Simulation summary

When the (201) surface of Li3B13N13 in Pm is calculated with r2SCAN+rVV10, the surface energy γ is 0.36 J/m^2. We ran r²SCAN on a (210)-oriented cubic NbTcOsAl surface in #216 and found that its surface energy γ is 2.91 J/m^2. We ran GGA-PBEsol on a (101)-oriented orthorhombic Nb₆O surface in #70 and found that its surface energy γ is 2.53 J/m^2. We ran r2SCAN+U+rVV10 on the (201) surface of CuNbO3 in C2/m and found that its surface energy γ is 0.96 J/m^2. When the (102) surface of CuAl2PN4 in I-4 is calculated with r2SCAN+rVV10, the surface energy γ is 2.50 J/m^2. We ran r²SCAN on a (100)-oriented cubic Y₆Ni₂₃ surface in #225 and found that its surface energy γ is 1.81 J/m^2. We ran r2SCAN+rVV10 on a (011)-oriented orthorhombic OsInGa₂ surface in #31 (remark: may be polar) and found that its surface energy γ is 1.60 J/m^2. We ran r2SCAN+rVV10 on a (100)-oriented triclinic Nd₆CuW₂O₁₃Cl₅ surface in #2 and found that its surface energy γ is 0.77 J/m^2.